Within r2SCAN+rVV10, the reaction [C4H12NSi]* + Mo(PhEt)2 → [C4H12NSi]Mo(PhEt)* + PhEt (Mo(PhEt)2 = bis(ethylbenzene)molybdenum) at a full inhibitor layer of bis(dimethylamino)dimethylsilane (bound by SiMe2(NMe2)2 + H* → SiC4H12N* + C2H7N; 2.1 per nm²), less one molecule per cell, on a-SiO2 with a surface OH coverage of 4.1 per nm² (supercell area of 1.45 nm²) (remark: not checked against measurements; one patch of a glass that a learned potential made; the reference layer relaxed to a lower form; the slab has a lower form) is found to have a reaction energy (from the separated reactants to the adsorbed products) of 1.12 eV and a reaction energy (from the separated reactants to the separated products) of 1.64 eV.

Within DFT-HSE06, a H–H defect pair (H_i–H_i) in 2H-tungsten diselenide (2H polytype, at the measured lattice, charge 0, Ci but nearly C2h symmetry, local vibrational mode: the 3rd highest of 5, mainly a rattling of the whole H2 molecule) is found to have a harmonic wavenumber of 627 cm-1.